Within r2SCAN+U+rVV10 shifted to the HSE06 gap, Mn2PdCl8 in C2/m is found to have a direct absorption coefficient at 589 nm of 38 per μm.